Simulation summary

compound  case  method  remark  result
Ta(110) with 0.8×10¹⁴ Br/cm² on its terrace  etch step *TaBr + *Br → TaBr2(g) (the Ta is an adatom, and takes Br from the terrace), 1.23 nm² supercell  r2SCAN+rVV10  not checked against measurements  Ea 0.69 eV; reverse reaction barrier with the products still adsorbed 0.35 eV
am-SiO₂ with 4.1 F per nm² of surface  etch step (*O)SiF3 + Cl2(g) → *OCl + SiClF3(g) (Cl2 breaking the last Si-O back bond; once the site has reacted with 2 HF), bonded neighbors of one Si in the initial state: F (1.56 Å), F (1.57 Å), F (1.57 Å), O (1.60 Å), lateral cell area 1.45 nm²  RPBE//r2SCAN+rVV10  r2SCAN+rVV10 missed its lab check on barriers; a lower path may exist; one patch of a glass that a learned potential made; one site of one small amorphous model; the surface is metastable, as it has a lower form  energy barrier from the adsorbed state 2.95 eV; ETS relative to the separated reactants 3.18 eV; reverse reaction barrier with the products still adsorbed 1.55 eV; overall energy barrier, desorption included (largest energy rise from any state to any later state) 3.18 eV
β-Si₃N₄(0001) (NH₂: 6.0/nm², NH: 6.0/nm²)  reaction N-AlMe(NH2)* + NH3 → N-Al(NH2)2* + CH4 (co-reactant's ligand exchange; following N-H* + AlMe3 → N-AlMe2* + CH4 and then N-AlMe2* + NH3 → N-AlMe(NH2)* + CH4; the grafted Al is bonded to one N and two NH2 of the surface), cell area 1.50 nm²  HSE06-D3(BJ)//r2SCAN+rVV10  r2SCAN+rVV10 missed its lab check on barriers  reaction barrier with respect to the adsorbed initial state 1.65 eV; energy of the transition state with respect to the infinitely separated reactants 1.21 eV; activation energy of the back reaction from an intermediate 2.31 eV
Si(100)-(2×1), with one Br on each dimer atom  etch step (*Si)2(*SiBr)SiBr + H(g) → (*Si)(*SiBr)SiHBr + *Si• (H• breaking the Si-Si back bond), 1.18 nm² cell  HSE06-D3(BJ)//r2SCAN+rVV10 with a CCSD(T) cluster correction  this method missed its lab check on barriers; semilocal DFT tends to lower or remove radicals' barriers; the saddle may be that of another motion  energy barrier from the adsorbed state 0.07 eV; ETS relative to the separated reactants 0.04 eV; reverse activation energy 0.75 eV; overall energy barrier (largest energy rise from any state to any later state) 0.07 eV
hydroxylated α-Al2O3(0001), with 15.3 bridging OH per nm²  reaction O-H* + TiCp(NMe2)3 → O-Ti(C5H5)(NMe2)2* + HNMe2 (first ligand exchange), 1.37 nm² cell  RPBE//r2SCAN+rVV10  r2SCAN+rVV10 missed its lab check on barriers; a lower path may exist  reaction barrier with respect to the adsorbed initial state 2.00 eV; energy of the transition state with respect to the infinitely separated reactants 2.69 eV; E(TS) − E(adsorbed products) 0.16 eV
Ge(111) surface with each topmost Ge atom bonded to one H atom  etch step (*Ge)GeH3 → *GeH + GeH2(g) (GeH2 leaving; once the site has reacted with 2 H2), cell area 1.25 nm²  r2SCAN+rVV10  this method missed its lab check on barriers; a lower path may exist; the products lie above the transition state; the saddle covers only part of the step  Ea 1.50 eV; overall activation energy (maximum energy rise from any state to any later state, desorption included) 1.99 eV
(100) surface of Si₀.₅Ge₀.₅ whose dimers each carry OH on silicon and H on germanium, on alternate sides of the row  etch step (*Ge)2(*GeH)Si(OH) + HBr(g) → (*Ge)(*GeH)SiBr(OH) + *GeH (HBr breaking the Si-Ge back bond), Si site with initial bond lengths Si-O 1.66 Å and Si-Ge 2.39, 2.39, 2.46 Å, breaking the 2.39 Å bond, 1.22 nm² cell  RPBE//r2SCAN+rVV10  r2SCAN+rVV10 missed its lab check on barriers; one random arrangement of the alloy  activation energy Ea with respect to the adsorbed reactant state 1.05 eV; ETS (relative to separated reactants) 0.95 eV; reverse activation energy 0.57 eV; overall activation energy (maximum energy increase from any state to any subsequent state) 1.05 eV
clean (110)-oriented GaAs surface  reaction PH3(g) → PH2* + H* (dissociative adsorption; PH2 goes to the Al atom and H to the As atom) at two bonded surface atoms (bare Al and bare As), 1.35 nm² supercell  RPBE//r2SCAN+rVV10  r2SCAN+rVV10 missed its lab check on barriers  energy barrier measured from the adsorbed state 1.31 eV; TS energy vs. separated reactants 0.91 eV; reverse activation energy 1.08 eV